Simulation summary

compound  space group  theory  heat of formation [eV atom⁻¹]
ordered Ge0.5Si0.5NbSb  #115  PBEsol  -0.5